Relaxed structures from a DFT study of these cases:
- an O vacancy with added 2 H near the interface of SiO2 on the polar faces of GaN
- an O vacancy near the interface of SiO2 on the polar faces of GaN

They can include metastable forms and reference structures, such as a clean host or a free molecule. Learned potentials proposed many of the starting structures, and made any amorphous part.

A periodic cell (Ga79H8N75O72Si33), relaxed in r2SCAN:
267
Lattice="11.4786 0 0 -0.4415 11.4701 0 0.483 -0.349 25.1699" pbc="T T T"
N 2.312 8.839 0.429
N 8.467 7.19 0.5
N 4.604 11.107 0.601
N 9.393 4.172 0.695
N 6.26 4.869 0.741
N 3.233 5.722 0.711
N 0.128 6.468 0.713
N 5.418 8.001 0.68
N 1.898 0.453 0.844
N 1.021 3.457 0.847
N 10.719 9.552 0.823
N 7.729 10.347 0.845
N 10.325 1.179 0.904
N 7.209 1.915 0.895
N 4.123 2.712 0.965
Ga 10.262 7.723 1.246
Ga 4.082 9.339 1.21
Ga 3.728 0.872 1.349
Ga 8.026 5.42 1.262
Ga 1.891 7.052 1.258
Ga 7.207 8.538 1.317
Ga 1.039 10.079 1.313
Ga 6.767 0.104 1.387
Ga 8.989 2.421 1.436
Ga 2.774 3.984 1.435
Ga 11.133 4.727 1.361
Ga 5.009 6.191 1.365
Ga 0.574 1.692 1.5
Ga 5.893 3.175 1.523
Ga 9.465 10.879 1.491
N 1.912 7.028 3.24
N 10.264 7.757 3.236
N 4.105 9.3 3.21
N 6.766 0.105 3.347
N 3.691 0.873 3.33
N 11.159 4.701 3.321
N 8.074 5.472 3.253
N 5.002 6.235 3.306
N 7.203 8.517 3.272
N 1.035 10.054 3.277
N 0.595 1.66 3.42
N 8.967 2.418 3.388
N 5.886 3.172 3.438
N 2.779 3.958 3.369
N 9.431 10.829 3.415
Ga 3.231 5.753 3.941
Ga 0.134 6.503 3.894
Ga 8.52 7.237 3.927
Ga 5.426 8.03 3.912
Ga 2.364 8.797 3.92
Ga 10.754 9.521 3.941
Ga 1.924 0.361 3.965
Ga 10.302 1.151 4.027
Ga 7.21 1.883 4.016
Ga 4.102 2.66 3.998
Ga 1.013 3.452 4.001
Ga 9.387 4.216 3.969
Ga 6.332 4.978 3.98
Ga 7.65 10.295 3.968
Ga 4.557 11.06 3.953
N 1.911 0.361 5.923
N 4.106 2.666 5.949
N 1.016 3.429 5.938
N 9.386 4.205 5.925
N 6.326 4.974 5.93
N 3.249 5.737 5.887
N 0.146 6.493 5.865
N 8.523 7.238 5.888
N 5.44 8.02 5.883
N 2.372 8.799 5.882
N 10.763 9.529 5.896
N 7.654 10.293 5.926
N 4.563 11.061 5.916
N 10.306 1.134 5.974
N 7.206 1.892 5.955
Ga 3.675 0.866 6.547
Ga 2.779 3.967 6.542
Ga 11.162 4.707 6.523
Ga 1.925 7.01 6.495
Ga 10.285 7.757 6.523
Ga 6.771 0.104 6.562
Ga 0.603 1.64 6.584
Ga 8.971 2.411 6.573
Ga 5.886 3.188 6.562
Ga 8.075 5.476 6.601
Ga 5.005 6.244 6.568
Ga 7.205 8.507 6.551
Ga 4.134 9.282 6.566
Ga 1.038 10.051 6.556
Ga 9.433 10.794 6.55
N 1.95 7.01 8.425
N 6.779 0.113 8.513
N 3.676 0.87 8.501
N 8.973 2.388 8.518
N 5.882 3.191 8.513
N 2.759 3.979 8.481
N 11.154 4.686 8.464
N 5.016 6.234 8.533
N 10.278 7.751 8.47
N 7.214 8.495 8.505
N 4.155 9.28 8.545
N 1.05 10.056 8.525
N 9.452 10.772 8.5
N 0.615 1.63 8.565
N 8.063 5.46 8.572
Ga 0.177 6.488 8.994
Ga 10.29 1.092 9.118
Ga 4.084 2.695 9.063
Ga 1.011 3.459 9.137
Ga 2.361 8.759 9.131
Ga 7.67 10.283 9.125
Ga 4.573 11.096 9.129
Ga 1.95 0.349 9.196
Ga 7.198 1.908 9.156
Ga 9.402 4.172 9.158
Ga 3.242 5.743 9.169
Ga 8.532 7.247 9.203
Ga 5.486 7.986 9.207
Ga 10.777 9.496 9.175
Ga 6.289 4.949 9.252
N 4.026 2.728 10.947
N 0.245 6.476 10.86
N 7.684 10.288 11.025
N 10.305 1.048 11.067
N 7.179 1.918 11.109
N 0.951 3.457 11.148
N 9.392 4.14 11.102
N 3.254 5.742 11.092
N 2.402 8.765 11.082
N 10.848 9.418 11.141
N 4.557 11.117 11.123
N 8.528 7.238 11.189
N 5.501 8.004 11.232
N 1.976 0.377 11.278
N 6.24 4.923 11.271
Ga 0.558 1.632 11.505
Ga 4.154 9.302 11.479
Ga 11.122 4.824 11.621
Ga 10.38 7.572 11.649
Ga 6.835 0.104 11.686
Ga 5.76 3.083 11.744
Ga 9.461 10.698 11.745
Ga 3.791 1.024 11.758
Ga 8.973 2.346 11.755
Ga 2.766 3.985 11.78
Ga 8.047 5.41 11.784
Ga 1.913 6.966 11.774
Ga 7.274 8.594 11.91
Ga 1.102 9.987 11.867
Ga 4.929 6.239 11.973
O 10.646 6.033 13.075
O 4.873 2.064 13.229
H 9.511 10.419 13.232
H 2.708 3.916 13.303
H 1.681 6.917 13.279
O 6.747 -0.048 13.452
O 9.046 2.004 13.525
O 8.199 5.283 13.576
O 1.399 9.812 13.645
O 7.349 8.994 13.7
O 4.734 6.371 13.794
H 11.114 0.622 13.891
Si 9.603 5.623 14.273
Si 7.074 10.419 14.446
Si 9.805 1.002 14.53
Si 4.924 2.463 14.833
O 6.028 3.671 14.907
O 3.095 8.108 14.874
Si 2.327 9.532 14.925
O 3.491 10.68 14.947
O 8.43 11.206 14.987
O 10.141 4.359 15.093
Si 3.851 6.694 15.114
O 9.561 6.918 15.25
O 3.463 2.953 15.331
O 2.73 5.509 15.327
O 6.03 10.262 15.695
O 5.378 1.23 15.761
O 10.329 1.814 15.833
O 0.926 3.494 15.81
Si 2.444 4.045 15.967
O 7.303 5.927 16.007
Si 4.681 11.108 15.977
Si 10.822 3.326 16.127
Si 6.74 4.39 16.182
O 1.483 9.616 16.288
Si 8.463 7.019 16.426
O 4.689 6.834 16.536
O 8.149 8.598 16.668
O 7.88 3.406 16.758
O 10.463 9.95 16.873
O 5.583 4.522 17.316
O 2.65 4.147 17.544
Si 0.457 9.636 17.511
Si 8.979 9.731 17.501
O 4.188 10.832 17.491
O 10.298 3.582 17.659
O 8.068 11.049 17.722
Si 5.206 6.012 17.858
O 9.043 6.512 17.854
Si 8.748 3.322 18.139
O 0.481 8.192 18.271
O 0.899 10.813 18.555
O 6.531 6.556 18.668
O 8.511 1.91 18.875
Si 2.725 4.906 18.948
O 4.024 5.883 18.949
Si 4.84 -0.14 19.019
Si 7.971 0.394 19.027
O 9.34 9.263 19.022
Si 8.051 6.074 19.067
O 6.379 0.32 19.165
O 8.212 4.462 19.169
O 1.419 5.83 19.202
O 3.953 1.2 19.263
Si 0.947 7.335 19.572
O 2.886 3.7 19.995
O 3.99 10.084 20.001
Si 1.177 -0.104 20.079
O 2.219 8.092 20.218
O 1.627 1.437 20.298
Si 3.109 2.133 20.296
O 8.529 6.745 20.447
Si 9.402 10.168 20.375
O 8.124 11.153 20.369
O 10.674 11.156 20.496
O 11.184 7.181 20.621
Si 2.841 9.403 20.934
O 1.661 10.502 21.082
Si 9.734 7.426 21.287
O 9.464 9.014 21.494
O 3.964 2.192 21.666
O 5.356 0.029 22.325
O 3.24 8.925 22.445
Si 4.838 1.467 22.797
O 9.65 6.765 22.792
O 5.724 8.948 23.402
O 4.934 4.461 23.496
O 11.063 4.589 23.528
O 1.134 7.629 23.499
O 6.056 2.224 23.568
O 9.792 2.215 23.61
O 8.376 4.407 23.629
O 2.337 5.018 23.557
O 6.974 6.545 23.644
O 1.129 1.173 23.726
O 7.798 -0.262 23.799
O 4.276 6.898 23.793
O 8.31 8.62 23.838
Si 2.301 8.685 23.767
O 9.922 10.634 23.83
Ga 5.609 10.69 23.771
O 3.707 1.021 23.943
Ga 0.775 5.882 23.92
Si 8.53 7.032 23.929
O 1.65 10.182 23.876
Si 9.803 3.755 24.039
Ga 6.616 3.989 23.959
Ga 10.865 0.877 24.099
Si 3.786 5.365 24.083
Si 5.738 7.545 24.078
Si 8.453 10.154 24.243
Si 2.321 0.263 24.253
H 7.664 1.533 25.039
H 1.514 3.053 24.994
H 11.147 9.326 24.976
H 4.687 2.386 25.12

A periodic cell (Ga79H8N75O72Si33), relaxed in r2SCAN:
267
Lattice="11.4786 0 0 -0.4415 11.4701 0 0.483 -0.349 25.1699" pbc="T T T"
N 2.313 8.896 0.43
N 8.474 7.25 0.507
N 4.616 11.165 0.597
N 9.397 4.23 0.7
N 6.266 4.931 0.74
N 3.238 5.784 0.719
N 0.13 6.526 0.724
N 5.427 8.064 0.687
N 1.911 0.512 0.845
N 1.029 3.521 0.847
N 10.728 9.616 0.825
N 7.742 10.401 0.834
N 10.333 1.234 0.903
N 7.218 1.974 0.888
N 4.135 2.775 0.957
Ga 4.089 9.402 1.214
Ga 3.744 0.936 1.346
Ga 8.032 5.481 1.27
Ga 1.894 7.112 1.265
Ga 10.27 7.787 1.255
Ga 7.218 8.598 1.327
Ga 1.047 10.141 1.321
Ga 6.781 0.164 1.382
Ga 8.997 2.48 1.438
Ga 2.785 4.045 1.436
Ga 11.137 4.787 1.368
Ga 5.017 6.253 1.37
Ga 0.583 1.755 1.495
Ga 5.905 3.237 1.523
Ga 9.472 10.938 1.497
N 1.922 7.107 3.243
N 10.275 7.835 3.245
N 4.118 9.378 3.216
N 6.784 0.182 3.343
N 3.713 0.949 3.323
N 11.17 4.781 3.324
N 8.088 5.552 3.262
N 5.017 6.314 3.311
N 7.218 8.596 3.281
N 1.047 10.127 3.279
N 0.611 1.736 3.412
N 8.982 2.494 3.387
N 5.905 3.247 3.434
N 2.798 4.036 3.366
N 9.443 10.903 3.42
Ga 3.242 5.835 3.941
Ga 0.146 6.582 3.902
Ga 8.534 7.319 3.942
Ga 5.441 8.11 3.919
Ga 2.377 8.874 3.929
Ga 1.945 0.437 3.954
Ga 10.319 1.23 4.024
Ga 7.227 1.96 4.019
Ga 4.121 2.737 3.997
Ga 1.029 3.533 3.993
Ga 9.402 4.293 3.975
Ga 6.344 5.054 3.983
Ga 10.769 9.599 3.951
Ga 7.662 10.377 3.978
Ga 4.578 11.14 3.961
N 1.941 0.445 5.897
N 4.133 2.757 5.942
N 1.037 3.53 5.918
N 9.405 4.295 5.931
N 6.343 5.063 5.934
N 3.263 5.841 5.883
N 0.16 6.589 5.873
N 8.542 7.339 5.913
N 5.464 8.117 5.892
N 2.39 8.889 5.889
N 10.782 9.621 5.907
N 7.669 10.393 5.938
N 4.595 11.156 5.926
N 10.329 1.226 5.966
N 7.228 1.983 5.958
Ga 3.692 0.959 6.548
Ga 2.801 4.062 6.527
Ga 11.188 4.799 6.531
Ga 1.934 7.103 6.512
Ga 10.312 7.852 6.542
Ga 9.452 10.893 6.548
Ga 6.797 0.208 6.591
Ga 0.644 1.733 6.557
Ga 8.994 2.498 6.578
Ga 5.91 3.275 6.573
Ga 8.093 5.566 6.598
Ga 5.02 6.339 6.561
Ga 7.221 8.616 6.569
Ga 4.15 9.379 6.57
Ga 1.063 10.152 6.564
N 2.798 4.088 8.445
N 1.948 7.113 8.448
N 3.699 0.975 8.485
N 0.681 1.732 8.488
N 9.011 2.479 8.524
N 5.926 3.291 8.531
N 11.184 4.792 8.466
N 5.035 6.348 8.524
N 10.305 7.867 8.516
N 7.233 8.634 8.546
N 4.17 9.39 8.544
N 1.073 10.167 8.528
N 9.471 10.89 8.499
N 6.823 0.243 8.56
N 8.082 5.568 8.575
Ga 4.101 2.796 9.036
Ga 0.194 6.57 9.048
Ga 10.398 1.223 9.079
Ga 9.438 4.257 9.136
Ga 2.375 8.869 9.142
Ga 10.806 9.648 9.146
Ga 4.594 11.219 9.123
Ga 7.256 2.041 9.226
Ga 1.058 3.527 9.153
Ga 6.298 5.062 9.235
Ga 3.255 5.84 9.158
Ga 8.541 7.354 9.164
Ga 5.487 8.098 9.204
Ga 7.707 10.426 9.171
Ga 1.965 0.478 9.265
N 4.006 2.832 10.912
N 10.561 1.118 10.976
N 0.198 6.605 10.955
N 1.023 3.574 11.056
N 9.398 4.288 11.051
N 3.268 5.873 11.068
N 2.422 8.855 11.096
N 7.746 10.457 11.132
N 4.622 11.242 11.085
N 2.042 0.436 11.241
N 7.161 2.114 11.231
N 8.543 7.388 11.216
N 5.507 8.127 11.228
N 10.844 9.627 11.185
H 9.91 1.829 11.271
N 6.252 5.068 11.274
Ga 10.379 7.819 11.487
Ga 4.171 9.448 11.458
Ga 11.205 4.823 11.613
Ga 9.529 10.942 11.648
Ga 3.773 1.103 11.721
Ga 5.656 3.228 11.711
Ga 2.74 4.099 11.742
Ga 8.071 5.593 11.694
Ga 6.834 0.273 11.771
Ga 1.927 7.067 11.806
Ga 7.25 8.717 11.889
Ga 1.173 10.137 11.88
Ga 4.907 6.36 11.971
Ga 0.717 1.82 12.234
Ga 8.545 3.036 12.264
O 4.84 1.997 13.173
H 2.891 4.078 13.259
O 10.935 5.439 13.307
H 1.739 6.919 13.305
O 8.903 1.734 13.446
O 8.348 4.735 13.387
H 10 11.249 13.392
O 6.124 11.219 13.46
O 1.288 9.642 13.635
O 7.355 8.885 13.703
O 4.739 6.377 13.807
Si 9.705 5.182 14.27
Si 9.656 0.705 14.4
Si 6.908 10.245 14.465
Si 4.866 2.315 14.782
O 6.023 3.475 14.878
Si 2.229 9.403 14.914
O 3.372 10.572 14.895
O 3.044 8.003 14.988
O 8.252 11.04 15.008
Si 3.838 6.597 15.138
O 9.48 6.568 15.091
O 9.912 3.938 15.244
O 3.421 2.825 15.281
O 2.73 5.391 15.316
O 10.583 1.397 15.514
O 5.307 1.073 15.709
O 5.867 10.057 15.701
O 0.893 3.373 15.788
Si 2.418 3.92 15.924
O 7.291 5.641 15.942
Si 4.543 10.968 15.95
Si 10.853 2.923 16.061
Si 6.711 4.128 16.195
Si 8.455 6.734 16.332
O 1.381 9.518 16.27
O 4.707 6.653 16.555
O 8.149 8.32 16.573
O 7.811 3.102 16.778
O 10.37 9.788 16.859
O 5.548 4.296 17.308
O 2.648 3.993 17.5
Si 0.378 9.542 17.502
Si 8.892 9.479 17.461
O 4.013 10.725 17.455
O 10.295 2.984 17.597
O 7.924 10.761 17.691
O 9.071 6.251 17.755
Si 5.212 5.794 17.859
Si 8.736 2.982 18.117
O 0.448 8.132 18.32
O 0.804 10.764 18.498
O 6.584 6.274 18.642
O 8.419 1.616 18.896
Si 2.683 4.761 18.901
Si 4.692 -0.246 18.979
Si 7.839 0.116 19.002
O 4.032 5.673 18.955
Si 8.122 5.814 19.011
O 9.249 9.018 18.98
O 6.249 0.13 19.107
O 8.336 4.204 19.114
O 1.396 5.726 19.075
O 3.857 1.123 19.227
Si 0.946 7.203 19.557
O 2.705 3.563 19.966
O 3.829 10.018 19.99
Si 1.051 -0.251 20.053
O 2.25 7.884 20.226
Si 3.018 2.019 20.297
Si 9.31 9.964 20.311
O 7.963 10.849 20.336
O 1.575 1.247 20.38
O 8.606 6.501 20.385
O 10.516 11.042 20.372
O 11.216 7.004 20.636
Si 2.733 9.264 20.922
O 1.431 10.222 21.02
Si 9.748 7.252 21.26
O 9.468 8.839 21.438
O 3.937 2.16 21.619
O 5.344 0.045 22.322
O 3.196 8.895 22.437
Si 4.836 1.494 22.773
O 9.626 6.704 22.801
O 5.733 8.993 23.398
O 6.061 2.266 23.514
O 4.92 4.488 23.512
O 11.079 4.614 23.54
O 1.081 7.698 23.54
O 9.797 2.255 23.617
O 8.37 4.424 23.631
O 2.337 5.095 23.558
O 1.139 1.229 23.729
O 6.981 6.595 23.656
O 7.811 -0.22 23.785
O 4.295 6.941 23.8
Si 2.276 8.73 23.782
O 8.355 8.664 23.813
Ga 5.622 10.735 23.77
O 9.937 10.683 23.806
O 3.716 1.087 23.943
Ga 0.765 5.933 23.934
Si 8.537 7.077 23.936
O 1.681 10.25 23.856
Si 9.805 3.795 24.046
Ga 6.611 4.024 23.956
Ga 10.876 0.923 24.101
Si 3.788 5.419 24.093
Si 5.747 7.596 24.087
Si 8.471 10.2 24.231
Si 2.335 0.325 24.258
H 7.681 1.593 25.031
H 1.519 3.123 24.993
H 11.153 9.384 24.978
H 4.689 2.449 25.111

A periodic cell (Ga79H8N75O72Si33, charge +1, net moment 1 μB), relaxed in r2SCAN:
267
Lattice="11.4786 0 0 -0.4415 11.4701 0 0.483 -0.349 25.1699" pbc="T T T"
N 2.31 8.863 0.435
N 8.467 7.216 0.517
N 4.606 11.131 0.604
N 9.392 4.195 0.703
N 6.26 4.894 0.746
N 3.233 5.747 0.717
N 0.126 6.493 0.721
N 5.42 8.029 0.687
N 1.899 0.475 0.85
N 10.719 9.578 0.829
N 7.732 10.371 0.849
N 10.325 1.2 0.91
N 7.21 1.939 0.9
N 1.021 3.482 0.851
N 4.124 2.737 0.967
Ga 4.082 9.364 1.212
Ga 3.73 0.898 1.346
Ga 8.026 5.444 1.268
Ga 1.891 7.077 1.26
Ga 10.264 7.75 1.253
Ga 7.208 8.565 1.326
Ga 1.039 10.104 1.318
Ga 6.769 0.128 1.388
Ga 8.99 2.444 1.438
Ga 2.775 4.01 1.433
Ga 11.132 4.752 1.364
Ga 5.01 6.217 1.366
Ga 0.575 1.717 1.501
Ga 5.894 3.2 1.524
Ga 9.465 10.903 1.498
N 1.913 7.062 3.246
N 10.265 7.792 3.248
N 4.106 9.332 3.217
N 3.693 0.903 3.331
N 11.16 4.735 3.327
N 8.077 5.505 3.262
N 5.004 6.269 3.311
N 7.206 8.551 3.284
N 1.034 10.085 3.285
N 6.77 0.135 3.354
N 0.597 1.691 3.424
N 8.97 2.449 3.394
N 5.889 3.202 3.441
N 2.782 3.99 3.37
N 9.433 10.86 3.426
Ga 3.232 5.787 3.936
Ga 0.136 6.537 3.894
Ga 8.523 7.271 3.931
Ga 5.427 8.063 3.913
Ga 2.363 8.83 3.923
Ga 10.756 9.555 3.949
Ga 1.927 0.392 3.961
Ga 10.305 1.183 4.028
Ga 7.213 1.914 4.014
Ga 4.103 2.691 3.993
Ga 1.016 3.486 3.995
Ga 9.39 4.248 3.968
Ga 6.332 5.01 3.976
Ga 7.653 10.329 3.975
Ga 4.558 11.092 3.953
N 1.914 0.395 5.921
N 4.108 2.702 5.947
N 1.02 3.471 5.933
N 9.391 4.244 5.93
N 6.328 5.011 5.93
N 3.251 5.78 5.885
N 0.147 6.537 5.873
N 8.527 7.28 5.901
N 5.445 8.061 5.891
N 2.371 8.84 5.891
N 10.764 9.572 5.915
N 7.661 10.333 5.945
N 4.565 11.1 5.923
N 10.31 1.172 5.983
N 7.209 1.927 5.961
Ga 3.673 0.905 6.546
Ga 2.783 4.008 6.531
Ga 11.171 4.748 6.517
Ga 1.927 7.05 6.494
Ga 10.291 7.798 6.527
Ga 6.771 0.141 6.558
Ga 0.614 1.682 6.572
Ga 8.975 2.451 6.566
Ga 5.886 3.225 6.551
Ga 8.077 5.514 6.59
Ga 5.006 6.281 6.557
Ga 7.208 8.547 6.553
Ga 4.133 9.32 6.562
Ga 1.041 10.094 6.565
Ga 9.439 10.839 6.561
N 1.952 7.055 8.429
N 6.78 0.151 8.525
N 3.668 0.912 8.5
N 0.632 1.681 8.539
N 8.977 2.438 8.523
N 5.888 3.23 8.509
N 2.771 4.026 8.467
N 11.167 4.738 8.461
N 5.022 6.276 8.526
N 10.283 7.804 8.493
N 7.22 8.547 8.527
N 4.153 9.32 8.548
N 9.459 10.833 8.545
N 8.064 5.508 8.57
N 1.045 10.104 8.551
Ga 4.083 2.737 9.047
Ga 0.187 6.533 8.998
Ga 10.337 1.181 9.106
Ga 7.196 1.95 9.135
Ga 1.028 3.493 9.139
Ga 9.416 4.23 9.123
Ga 2.359 8.803 9.132
Ga 7.666 10.333 9.118
Ga 4.559 11.14 9.114
Ga 1.937 0.414 9.238
Ga 6.289 4.99 9.235
Ga 3.246 5.784 9.158
Ga 8.537 7.285 9.195
Ga 5.481 8.025 9.192
Ga 10.786 9.543 9.17
N 4.033 2.77 10.932
N 0.24 6.558 10.873
N 10.337 1.16 11.072
N 7.182 1.952 11.118
N 0.987 3.529 11.097
N 9.408 4.197 11.081
N 3.267 5.803 11.081
N 2.393 8.811 11.092
N 7.704 10.34 11.075
N 4.559 11.155 11.107
N 8.536 7.267 11.2
N 5.505 8.05 11.224
N 1.975 0.419 11.266
N 6.246 4.962 11.261
N 10.812 9.502 11.26
Ga 4.15 9.343 11.458
Ga 9.484 10.833 11.495
Ga 8.978 2.41 11.611
Ga 11.172 4.857 11.588
Ga 6.796 0.147 11.685
Ga 3.77 1.062 11.735
Ga 5.745 3.128 11.725
Ga 10.373 7.612 11.665
Ga 2.769 4.039 11.756
Ga 8.047 5.44 11.76
Ga 1.925 7.012 11.784
Ga 0.616 1.757 11.878
Ga 7.269 8.6 11.883
Ga 1.138 10.066 11.893
Ga 4.933 6.277 11.964
O 10.689 5.961 13.093
O 4.886 2.031 13.197
H 2.777 3.977 13.281
H 1.706 6.923 13.289
O 6.731 -0.091 13.448
H 10.622 0.073 13.47
O 8.225 5.189 13.549
O 8.994 2.012 13.58
O 7.41 8.963 13.676
O 1.344 9.757 13.669
O 4.795 6.403 13.793
H 9.057 2.865 14.08
Si 9.637 5.5 14.243
Si 6.981 10.326 14.438
Si 9.768 0.779 14.476
Si 4.933 2.409 14.8
O 6.057 3.604 14.868
O 10.055 4.067 14.921
O 3.134 8.103 14.899
Si 2.302 9.495 14.933
O 3.426 10.684 14.939
O 8.336 11.119 14.996
Si 3.91 6.695 15.118
O 3.486 2.919 15.311
O 2.8 5.498 15.315
O 9.656 6.706 15.314
O 10.603 1.601 15.565
O 5.392 1.174 15.729
O 0.955 3.53 15.699
O 5.935 10.154 15.664
Si 2.489 4.036 15.929
Si 10.905 3.165 15.992
O 7.351 5.815 16.008
Si 4.624 11.068 15.973
Si 6.744 4.299 16.169
O 1.463 9.551 16.297
Si 8.516 6.887 16.445
O 4.759 6.791 16.538
O 8.19 8.471 16.622
O 7.881 3.274 16.698
O 10.444 9.894 16.867
O 5.585 4.437 17.29
O 10.316 3.342 17.495
O 2.624 4.098 17.512
Si 0.442 9.595 17.522
Si 8.968 9.614 17.495
O 4.143 10.804 17.485
O 8.01 10.905 17.689
Si 5.235 5.932 17.856
O 9.091 6.419 17.879
Si 8.773 3.174 18.065
O 0.466 8.169 18.307
O 0.875 10.801 18.531
O 6.577 6.414 18.678
O 8.541 1.77 18.801
Si 2.714 4.856 18.922
O 4.034 5.807 18.921
Si 4.807 -0.176 19.019
Si 7.943 0.277 18.996
O 9.321 9.157 19.011
O 6.353 0.273 19.132
O 8.298 4.328 19.102
Si 8.1 5.944 19.079
O 1.419 5.795 19.162
O 3.929 1.164 19.268
Si 0.955 7.288 19.585
O 2.841 3.65 19.967
O 3.969 10.049 19.999
Si 1.147 -0.153 20.072
O 2.241 8.023 20.225
O 1.604 1.381 20.316
Si 3.08 2.093 20.304
O 8.087 11.042 20.338
Si 9.382 10.079 20.359
O 8.573 6.594 20.467
O 10.636 11.09 20.458
O 11.204 7.113 20.644
Si 2.828 9.357 20.936
O 1.616 10.423 21.057
Si 9.749 7.344 21.303
O 9.45 8.93 21.476
O 3.946 2.187 21.662
O 5.352 0.041 22.323
O 3.234 8.918 22.451
Si 4.835 1.48 22.797
O 9.659 6.744 22.826
O 5.732 8.967 23.402
O 4.931 4.477 23.502
O 11.073 4.591 23.539
O 1.12 7.653 23.514
O 6.054 2.242 23.557
O 9.787 2.229 23.62
O 8.375 4.417 23.634
O 2.337 5.047 23.56
O 1.131 1.193 23.729
O 6.979 6.566 23.656
O 7.801 -0.243 23.8
O 4.283 6.918 23.801
O 8.326 8.637 23.84
Si 2.294 8.702 23.777
Ga 5.613 10.709 23.77
O 9.925 10.652 23.823
Ga 0.771 5.9 23.927
Si 8.533 7.051 23.948
O 1.659 10.206 23.872
O 3.71 1.041 23.951
Si 9.803 3.769 24.046
Ga 6.614 4.006 23.962
Ga 10.867 0.895 24.103
Si 3.787 5.388 24.088
Si 5.743 7.567 24.084
Si 8.458 10.174 24.245
Si 2.323 0.285 24.258
H 7.668 1.556 25.043
H 1.511 3.08 24.997
H 11.145 9.351 24.982
H 4.688 2.412 25.121
